When K2PdC2 (P63/mmc, hexagonal) is calculated with DFT (r2SCAN), the total magnetic moment per atom is 0.0 Bohr magnetons per atom.
When Co4NiPd (Amm2, orthorhombic) is calculated with DFT (r2SCAN), the total magnetic moment per atom is 1.4 Bohr magnetons per atom.
We ran r2SCAN+rVV10 on K4BiBr (I41/amd, tetragonal) and found that its total magnetic moment per atom is 0.0 Bohr magnetons per atom.
When AgFe2O2(AsO4) (Fdd2, orthorhombic) is calculated with DFT (PBE), the total magnetic moment per atom is 0.0 Bohr magnetons per atom.